Computed values

According to rev-vdW-DF2, the decomposition of surface-bound SiCH₃ to surface-bound CH₃ and silicon adatom on Pt(111) (remark: this method missed its lab check) has an Ea from the adsorbed reactant of 1.57 eV.
According to HSE06 hybrid DFT, an N vacancy with added F near the interface of Si₃N₄ on the polar faces of GaN (3.9 Å inside GaN from interface 1, Si₃N₄/GaN on the (0001) Ga face) (remark: one site in one model; shallow levels aren't counted) has a stable defect charge at EF − EV = 0, with EV that of GaN of 2 e and a stable charge state at the CBM of GaN of 0.00 e.
At the r2SCAN meta-GGA level, a-SiO₂ with one OH per six Si and one extra Y atom (q = +1, mean over supercells) (remark: the glass is a bond-switching model) shows a Bader charge of yttrium (Y) at the beginning of the diffusion hop of 2.29 e, a M_tot (initial state of migration) of 0.0 μB, a closest-atom distance from Y at the starting site for migration of 2.03 Å and an E_strain of the glass (initial state of migration) of 7.88 eV.
According to LAK on r²SCAN geometries, an O atom (bonded to 2 Ga and 1 Zn; 2.88 Å from the defect) at an O vacancy (charge +2; the missing O was bonded to 1 In and 2 Ga; nearest metals In at 1.9 Å, Ga at 2.5 Å, Ga at 2.6 Å, Ga at 3.0 Å and Ga at 3.3 Å) in a-InGaZnO (In:Ga:Zn = 2:3:1) (remark: such values missed their lab check; a learned potential made the glass) has a ¹⁷O quadrupole coupling C_Q (eQV_zz/h) of 4.71 MHz.
At the r²SCAN on HSE06 geometries level, C_Al–C_Al in alpha-alumina (defect charge +3, electron spin 1/2, point symmetry ~C1) shows an integrated spin density summed over all Al sites of -0.02 electrons, an integrated spin density summed over all C sites of 0.00 electrons and an integrated spin density summed over all O sites of 1.02 electrons.
According to ωB97X-D3(BJ), the reactant complex of the gas-phase abstraction Ir(Me-amd)(CO)2 + OH → Ir(CH3NC(CH3)NCH2)(CO)2 + H2O (doublet; Me-amd: N,N'-dimethylacetamidinate) has a distance between the C and H atoms whose bond is broken in the reaction of 1.10 Å, a Mayer bond order of the C–H bond broken in the reaction of 0.95, an O-H bond distance (bond that forms during the reaction) of 2.92 Å and a bond order (Mayer) of the O–H bond formed on going from reactants to products of 0.00.
According to G0W0@ωB97X-D3(BJ)//ωB97X-D3(BJ), gaseous Sn(SH)3 (name: tris(sulfanyl)tin) (remark: not checked against measurements) has an ionisation energy of occupied level 1, counted from the highest, degenerate levels grouped of 8.3 eV, an ionisation energy of occupied level 2, counted from the highest, degenerate levels grouped of 9.8 eV, an ionisation energy of occupied level 3, counted from the highest, degenerate levels grouped of 10.0 eV, an ionisation energy of occupied level 4, counted from the highest, degenerate levels grouped of 10.3 eV, an ionisation energy of occupied level 5, counted from the highest, degenerate levels grouped of 10.7 eV and an ionisation energy of occupied level 6, counted from the highest, degenerate levels grouped of 11.1 eV.
At the HSE06 hybrid DFT level, La_Hf–Ti_Hf in tetragonal HfSiO₄ (hafnium silicate) (I4₁/amd) (most stable configuration of each charge state) (remark: not checked against measurements) shows a (0/+1) defect level above the top of the valence band of 0.29 eV, a ∂(ε(+1/0) − E_VBM)/∂P of -5 meV/GPa and a pressure coefficient of the depth of the (+1/0) charge transition level below the conduction band edge of 30 meV/GPa.